Computed values

| Compound | System | Method | Remark | Result |
|---|---|---|---|---|
| clean m-ZrO<sub>2</sub>(-111) | etch step *ZrCl + *O + HCl(g) → *ZrCl-Cl + *O-H, where Cl is shared with Zr (HCl splitting its H-Cl bond; once the site has reacted with 1 HCl), surface unit cell of 1.33 nm² | rev-vdW-DF2//r2SCAN+rVV10 | not checked against measurements | reaction energy (from the separated reactants to the product) -0.63 eV |
| amorphous SiO<sub>2</sub> carrying 2.1 O-bound trimethylsilyl groups and 2.1 OH on each square nanometer | etch step (*O)3Si(OH) + HF(g) + H2O(g) → (*O)2SiF(OH) + *OH + H2O(g) (HF breaking the Si-O back bond, with H2O as the proton's relay), Si center with Si-O distances of 1.60, 1.61, 1.62 and 1.65 Å before reaction, 1.61 Å bond cleaved, 1.45 nm² simulation cell | RPBE//r2SCAN+rVV10 | not checked against measurements; one patch of a glass that a learned potential made; one site of one small amorphous model; the product is barely a minimum | reaction energy (from the separated reactants to the adsorbed products, before desorption) 1.25 eV |
| the reaction Ru(PhEt)(chd)* + O* → Ru(PhEt)* + cyclo[CH(O)CH2CH2CHCHCH]* on Ru(10-11) | PhEt: ethylbenzene, chd: 1,3-cyclohexadiene | RPBE//rev-vdW-DF2 | this method puts whole depositions too far uphill; an adsorbed state has a lower form, perhaps behind a barrier | reaction energy (each species adsorbed separately) -1.45 eV |
| the reaction Hf(NH2)F2* → Hf(NH)F2* + H* on Hf/N-terminated HfN(100) | - | rev-vdW-DF2 | this method puts whole depositions too far uphill | reaction energy (each species adsorbed separately) -0.22 eV |
| otherwise uncovered (110) surface of GaAs | reaction CH3* + H* → CH4(g) (recombinative desorption) at two top atoms that face each other across a trough (Ga-CH3 and As-H), surface cell area 1.35 nm² | rev-vdW-DF2//r2SCAN+rVV10 | not checked against measurements | reaction energy (to the separated products) -0.67 eV; reaction energy (to the adsorbed products, before desorption) -0.81 eV; desorption energy of the gaseous product 0.14 eV |
| reaction Ti(N(CH3)2)2Cl* → Ti(N(CH3)2)Cl* + N(CH3)2* on N/Ti-terminated TiN(100) | - | optB88-vdW//rev-vdW-DF2 | this method puts whole depositions too far uphill | reaction energy (each species adsorbed separately) 0.86 eV |
| the reaction Co(CH2CHCH2)(CO)3* → Co(CH2CHCH)(CO)3* + H* on Co(0001) | - | r2SCAN+rVV10//rev-vdW-DF2 | this method puts whole depositions too far uphill; a ligand is bound by another atom than usual; its magnetic state may differ from rev-vdW-DF2's | reaction energy (each species adsorbed separately) -0.55 eV |
| reaction Zr(N(CH3)2)3(Cp)* → Zr(CH3NCH2)(N(CH3)2)2(Cp)* + H* on Al-terminated D023-ZrAl3(110) | - | r2SCAN+rVV10//rev-vdW-DF2 | this method puts whole depositions too far uphill | reaction energy (each species adsorbed separately) -0.64 eV |
| AlH(CH<sub>3</sub>)<sub>2</sub>* → AlH(CH<sub>3</sub>)* + CH<sub>3</sub>* on Al-terminated RuAl(100) with 11.2 CO nm⁻² preadsorbed | 1.07 nm² surface supercell | r2SCAN+rVV10//rev-vdW-DF2 | this method puts whole depositions too far uphill; an adsorbed state may be short-lived; the layer rearranges into a higher form than its reference, and a lower one may exist | reaction energy (each species adsorbed separately) 0.49 eV |
| bare GaSb(110) | etch step (*Cl)(*SbH)GaCl2 → the surface without it + GaCl3(g) (GaCl3 leaving; once the site has reacted with 3 HCl), 1.58 nm² cell | ωB97M-V//r2SCAN+rVV10 | not checked against measurements | reaction energy (to the separated products) 1.45 eV |
| the reaction SiICH3* → CH3* + SiI* on Si-terminated ZrSi2(021) (axes c < a < b) | - | RPBE//rev-vdW-DF2 | not checked against measurements | reaction energy (each species adsorbed separately) -0.55 eV |
| reaction Mo(Cp)* → Mo(cyclo[CCHCHCHCH])* + H* on Mo/Si-terminated tetragonal MoSi2(110) | - | rev-vdW-DF2 | this method puts whole depositions too far uphill | reaction energy (each species adsorbed separately) 0.33 eV |